Computed values

crystal  functional  work of separation [J/m²]  shortest distance across [Å]  interface dipole [eV]
P2/c Lu2WO6(100) on I41/amd TiO2(112)  r²SCAN+rVV10  1.41  1.95  -1.53